Computed values

Task: estimate the PBEsol result for NbCoCu4 (F-43m).
Answer: average volume per atom 12.1 Å³/atom